DFT results

formula  symmetry  case  method  result
monoclinic NaAu₄Ga₂ (010)  P2₁/c, #14  -  r²SCAN  work function 3.82 eV
triclinic SrGa₂(SeO₃)₄  P1̄, #2  -  r²SCAN  volume 13.8 A^3/atom
orthorhombic CaNb₆O₁₆  Amm2, #38  -  r2SCANh  enthalpy of formation -2.97 eV per atom
tetragonal MgSnP₂  I4̄2d, #122  -  TASK  calculated direct–fundamental bandgap difference (TASK) 0.11 eV
MoGe2  Pnma  -  r²SCAN  −Re(ε)/Im(ε) at a wavelength of 1064 nm 0.00; reflectance at 1064 nm 43 %; reflectance contrast between polarisations at 1064 nm 7 points
orthorhombic Cs₂AgNbS₄  Fddd, #70  -  HSEsol  magnetic moment 0.00 μB/atom
NiPt3Si4  P21/m  -  linear response in r2SCAN  dimensionless e-ph coupling constant 0.36
Rb2InAlF6  Fm-3m  (111) surface  r²SCAN  E_surf 0.14 J/m2
triclinic Bi₁₇W₃O₃₄  P1, #1  -  r2SCAN+U+rVV10  enthalpy of formation -1.55 eV per atom
hexagonal ScAl₂B₆ (101̄1)  P6/mmm, #191  -  r²SCAN  work function 4.21 eV
orthorhombic Zr₃WN₆  Cmc2₁, #36  temperature: 300, mass of: Zr, mass: 47.9  Boltzmann equation in r2SCAN, with Zr's mass set to 47.9  relative coherence contribution to the lattice thermal conductivity at 300 K (BTE, r2SCAN, one element's mass changed) 7.00 %; relative weight of four-phonon processes in the scattering of heat-conducting phonons at 300 K after changing the mass of one atomic species (r2SCAN Boltzmann transport) 3.0 %; phonon mean free path at 50% cumulative lattice thermal conductivity at 300 K (BTE, r2SCAN, one element's mass changed) 40.5 nm; r2SCAN phonon thermal conductivity in the a direction at 300 K from Boltzmann transport theory with one element's mass artificially altered 7.26 W/m·K; phonon thermal conductivity along the b axis at T = 300 K from r²SCAN Boltzmann transport calculations with the mass of one atomic species modified 4.54 W/m·K; phonon thermal conductivity in the c direction at 300 K from the BTE with r2SCAN force constants and one element assigned a different mass 8.39 W/m·K
cubic Ni₆ZnSb (110)  Fm3̄m, #225  -  r²SCAN  work function 4.30 eV
RbCu2TaSe4  Ama2  -  r²SCAN  bulk modulus K 22 GPa
trigonal Sc₃PtCu₂ (101̄1)  P3̄m1, #164  -  r²SCAN  E_surf 1.47 J/m2
hexagonal ScMnGe  P6̄2m, #189  -  r²SCAN  ρ_calc 5.53 g/cc; decomposition energy ΔEd (compound minus competing phases) -49 meV per atom; cohesion energy 4.39 eV per atom; electronic density of states at the Fermi level N(EF) 0.62 per eV per atom
tetragonal Ta₄FeGe  P4/nbm, #125  -  r²SCAN  shear modulus G 120 GPa; elastic modulus (E) 303 GPa